r²SCAN+rVV10 predicts that the reaction O-H* + SiMe2(nBu)(NMe2) → O-SiMe2(nBu)* + HNMe2 (SiMe2(nBu)(NMe2) = butyl(dimethylamino)dimethylsilane) on non-crystalline SiO2 with 4.1 surface OH groups per square nanometer (surface cell area 1.45 nm²) (remark: one patch of a glass that a learned potential made; the slab has a lower form) has a minimum possible magnitude of the transition state's imaginary frequency of 47 cm⁻¹ and a zero-point correction to the activation energy measured from the separated reactants of 0.14 eV.
HSE06-D3//r²SCAN+rVV10 gives HBr on the 2×1 reconstructed Ge(100) surface terminated by one Cl per dimer atom (molecular adsorbate, areal density 0.78 nm⁻²) (remark: not checked against measurements) a binding energy to the surface (negative if bound) of -0.19 eV.
r²SCAN ΔSCF predicts that a metal with a share of the trapped electrons at an O vacancy (charge 0) in amorphous InGaZnO4 of low density (5.53 g/cm³) (remark: not checked against measurements; a learned potential made the glass; some sites may ionize in a larger cell; some sites include a lasting rearrangement of the glass) has an In 3d chemical shift with respect to the average In 3d binding energy in the defect-free film, highest of 25 sites where that atom is indium of 0.56 eV, an In 3d ΔBE spread (1σ over the 25 selected sites that are In) of 0.34 eV, a mean In 3d binding energy of the 3 sites bound to 3 O minus that of all In atoms in the defect-free film of 0.14 eV and a mean In 3d binding energy of the 20 sites bound to 4 O minus that of all In atoms in the defect-free film of -0.37 eV.
B3LYP-D4/C-PCM predicts that Si(NH2)3-NHSiH3 (silicon nitride cluster model) + OH⁻ in water at the first intermediate of Si-N cleavage (3 further explicit waters, etchant at 1 mol/L, associative path; at this point: adduct) has a Si(central)–N(leaving) bond length of 1.773 Å, a length of the new Si-O bond of 1.822 Å and an angle between the newly bound group and the leaving group at the reaction center of 90 degrees.
LC-ωPBE-D3(BJ)/SMD//B3LYP-D4 with no outer waters gives the substitution of C6H12NO4⁻ for H2O in aqueous [Al(H2O)6]³⁺ to form [Al(C6H13NO4)(OH)(H2O)4]²⁺ (ligand, in any protonation state: bicinate) (remark: the same calculation in ωB97M-V/SMD missed its lab check; the method's mean absolute error on like measurements is 8.8 log units) a log10 of the stability constant at 25 °C of 20.2.
harmonic transition-state theory on rev-vdW-DF2 predicts that adsorbed W(OH)F4 + adsorbed H → adsorbed WF4 + adsorbed H2O on Si-terminated tetragonal WSi2(112) (remark: this method missed its lab check on barriers; only an estimate, as no saddle converged) has a common logarithm of the rate constant of the forward reaction in s⁻¹ per site, at 200 °C and unit coverages of -8.9, a common logarithm of the rate constant of the forward reaction in s⁻¹ per site, at 300 °C and unit coverages of -4.7, a common logarithm of the rate constant of the forward reaction in s⁻¹ per site, at 400 °C and unit coverages of -1.7 and a log10 of the site-normalized backward rate constant in s⁻¹ at unit coverages, 300 °C of 5.6.
ωB97M-V//ωB97X-D3(BJ) gives the gas-phase dissociative electron attachment e⁻ + SnMe2I2 → SnMeI2⁻ + CH3 (remark: not checked against measurements) an E_th (thermochemical, 0 K) of -0.44 eV.
HSE06 gives anyuiite (Pb2Au) (after r2SCAN structural relaxation) a mean Fermi velocity v_F of 11.2 ×10⁵ m/s.
HSE06 ΔSCF on r²SCAN+rVV10 geometries predicts that a C atom (in C3H8HfN; bonded to 3 H and N) of the adsorbed product of the step O-H* + (O)2Hf(NEtMe)2* → (O)3Hf(NEtMe)* + HNEtMe (earlier: Hf(NEtMe)4 binds at O-H and loses NEtMe as HNEtMe, then the grafted group loses NEtMe as HNEtMe to another O-H) on hydroxylated α-Al2O3(0001), with 15.3 bridging OH per nm² (coverage 0.73 per nm²) (remark: its lab check passed, but had no case like this; the product may have lower forms) has a binding energy E_b of the carbon 1s level with respect to the vacuum level of the surface without adsorbates (calibrated to one measured line) of 289.84 eV.
r²SCAN ΔSCF on HSE06 geometries gives a Zr atom (bonded to 7 O at 1.99 to 2.60 Å; 2.4 Å from the defect's centre; 3.9 Å into the orthorhombic Hf0.5Zr0.5O2 from the interface) at an O vacancy (charge +2; 1.8 Å into the orthorhombic Hf0.5Zr0.5O2 from the interface) in a stack of orthorhombic-phase (100) Hf0.5Zr0.5O2 on top of a-SiO2 (remark: atoms' shifts narrowly missed their lab check; one small model of the interface; the alloy is an ordered stand-in) a core-level Zr 3d binding-energy shift (relative to the mean line inside the orthorhombic Hf0.5Zr0.5O2 without the defect) of 0.13 eV.
B3LYP-D4/C-PCM gives the second transition state in the aqueous cleavage of the Si-O bond of Si(OH)3-OSO2OH (a cluster model of SiO2 in sulfuric acid) by H3PO4 (3 further explicit waters, etchant at 1 mol/L, associative path; at this point: Si-O breaks and H transfer) a Si(central)–O(leaving) bond length of 1.922 Å and an absolute value of the imaginary frequency of 612 cm⁻¹.
transition-state theory on HSE06-D3(BJ)//r²SCAN+rVV10 gives the reaction C3H9Si* + H2O → C3H10OSi + H* at a full inhibitor layer of (dimethylamino)trimethylsilane (bound by SiMe3(NMe2) + H* → SiC3H9* + C2H7N; 2.5 per nm²) on non-crystalline HfO2 with 6.7 surface OH groups per square nanometer (A = 1.19 nm², P = 10 Pa) (remark: r2SCAN+rVV10 missed its lab check on layers' densities and losses; a higher saddle may lie on the way; one patch of a glass that a learned potential made; with estimated vibrations) a log10 of the rate constant from the adsorbed state in s⁻¹ at 250 °C of -3.8.